DFT results

Sr2Zn5Ga (Cmcm) | r2SCAN meta-GGA | mean Bader basin volume (Sr): 19.3 Å³ | mean Bader basin volume (Zn): 20.8 Å³ | mean Bader basin volume (Ga): 29.7 Å³
tetragonal intermetallic Ti5TaIn2 (I4/mmm) | r2SCAN meta-GGA | formation energy: -0.17 eV/atom
Cu3Au4Al2 (C2/m) | r2SCAN meta-GGA | interband ε2 (0.5 eV): 109 | interband ε2 (0.75 eV): 69 | interband ε2 (1 eV): 33 | interband ε2 (1.25 eV): 17 | interband ε2 (1.5 eV): 12 | interband ε2 (2 eV): 10
cubic intermetallic CrPtZn2 (Fm-3m) | r2SCAN meta-GGA | electrons per atom (filled shells, Cr 3d): 5.2 | band centre from the Fermi level (filled shells, Cr 3d): -1.92 eV | electrons per atom (filled shells, Pt 5d): 9.3 | band centre from the Fermi level (filled shells, Pt 5d): -3.60 eV | electrons per atom (filled shells, Zn 3d): 10 | band centre from the Fermi level (filled shells, Zn 3d): -7.47 eV
monoclinic Na2CuFeO4 (sodium copper iron oxide) (P2/m) | r²SCAN+U | volume: 10.3 Å³/atom
triclinic Ag5O2(PO4)2 (P-1) | r2SCAN meta-GGA | field gradient Vzz (P): -1.99 ×10²¹ V/m² | field gradient's asymmetry (P): 0.89
monoclinic K2ScNp3O12 (potassium scandium neptunium oxide) (C2/m) | r²SCAN+U | volume: 17.9 Å³/atom
triclinic PbIn2CrF8 (lead indium chromium fluoride) (P-1) | r²SCAN+U shifted to the HSE06 gap | onset of direct absorption at 1 per μm: 3.63 eV | theoretical onset above band gap: 0.45 eV | onset of direct absorption at 10 per μm: 4.58 eV | direct absorption at 589 nm: 0.00 per μm | efficiency of an ideal solar cell 0.5 μm thick by direct absorption: 0.8 %